According to r2SCAN meta-GGA, tetragonal ScCo<sub>4</sub>Zn<sub>8</sub> [I4/mmm] has an absorption of a small sphere in water (400 to 700 nm) of 15 μm²/μm³ and an absorption of a small sphere in water (700 to 1350 nm) of 5.7 μm²/μm³.
According to r2SCAN meta-GGA, rhombohedral Ba<sub>2</sub>MgAg<sub>6</sub>Ga [R-3m] has an absorption of a small sphere in water (400 to 700 nm) of 35 μm²/μm³ and an absorption of a small sphere in water (700 to 1350 nm) of 5.0 μm²/μm³.
According to r2SCAN meta-GGA, Ni2P [Pnma] has an absorption of a small sphere in water (400 to 700 nm) of 17 μm²/μm³ and an absorption of a small sphere in water (700 to 1350 nm) of 6.2 μm²/μm³.
According to r2SCAN meta-GGA, orthorhombic Y<sub>5</sub>Ru<sub>2</sub>In<sub>2</sub> [Cmce] has an absorption of a small sphere in water (400 to 700 nm) of 16 μm²/μm³ and an absorption of a small sphere in water (700 to 1350 nm) of 4.5 μm²/μm³.
At the r2SCAN meta-GGA level, monoclinic SrMg<sub>11</sub>Cu [C2/m] shows an absorption of a small sphere in water (400 to 700 nm) of 10 μm²/μm³ and an absorption of a small sphere in water (700 to 1350 nm) of 2.4 μm²/μm³.
According to r2SCAN meta-GGA, Heusler Pd2MnSb [Fm-3m] has an absorption of a small sphere in water (400 to 700 nm) of 17 μm²/μm³ and an absorption of a small sphere in water (700 to 1350 nm) of 8.5 μm²/μm³.
At the r2SCAN meta-GGA level, orthorhombic Hf<sub>3</sub>Rh<sub>4</sub>Ge<sub>2</sub>Si<sub>2</sub> [Immm] shows an absorption of a small sphere in water (400 to 700 nm) of 12 μm²/μm³ and an absorption of a small sphere in water (700 to 1350 nm) of 4.9 μm²/μm³.
At the r2SCAN meta-GGA level, orthorhombic LaTh<sub>3</sub>N<sub>4</sub> [Cmmm] shows an absorption of a small sphere in water (400 to 700 nm) of 35 μm²/μm³ and an absorption of a small sphere in water (700 to 1350 nm) of 10 μm²/μm³.